ZrVSb2Cl2, sheet by revPBE (remark: doubtful: it includes the strain energy of another functional's geometry) → ΔHf -0.60 eV atom⁻¹
Pb2FeTaO6 (P4/mmm) by LAK (remark: not the ground state; doubtful: it includes the strain energy of another functional's geometry) → ΔHf -2.16 eV atom⁻¹
Y2MnCoPb2 (P-4m2, #115) by PBEsol → ΔHf -0.19 eV atom⁻¹
ZnGeO2 (Cm, #8) by vdW-DF-cx → ΔHf -1.40 eV atom⁻¹
LuTiO2S (P4/mmm, #123) by MACE-MPA-0 (machine-learned potential) → ΔHf -2.38 eV atom⁻¹
BiSbSe3 (R3m, #160) by LDA → ΔHf -0.34 eV atom⁻¹
Zr4S3Se4Te (Cm) by PBE+D3(BJ) → ΔHf -1.25 eV atom⁻¹
MoSe2, two-dimensional crystal by PBEsol → ΔHf -0.71 eV atom⁻¹
IrCu (P-6m2, #187) by PBEsol → ΔHf 0.14 eV atom⁻¹
Hg3S2Se (P3m1, #156) by MACE-MPA-0+D3(BJ) (machine-learned potential) → ΔHf -0.20 eV atom⁻¹
PdNiSi4 (R-3m, #166) by MACE-MPA-0 (machine-learned potential) → ΔHf -0.25 eV atom⁻¹
Ba3ZrHf2O9 (P4/mmm, #123) by PBEsol → ΔHf -3.49 eV atom⁻¹